Calculated properties

Calculations on H_i in a-In-W-Zn-O (In:W:Zn = 3:1:2) (in charge state +1, bonded as H–O(Zn)3 with O–Zn distances 1.92, 2.08, 2.12 Å, next O 1.54 Å from H) with r²SCAN (remark: a learned potential made the glass; this method's wavenumbers just missed their lab check) yield a harmonic O-H stretch wavenumber of 2772 cm-1, a O-H bond length of 1.011 Å and a Bader charge of H of 0.63 e.

Calculations on amorphous SnO₂ containing an H_i defect (in charge state +1, bonded as H–O(Sn)3 with O–Sn distances 2.18, 2.43, 2.48 Å, next O 1.95 Å from H) with r²SCAN (remark: a learned potential made the glass; this method's wavenumbers just missed their lab check) yield a harmonic O-H stretch wavenumber of 3418 cm-1, a O-H bond length of 0.983 Å and a Bader charge of H of 0.62 e.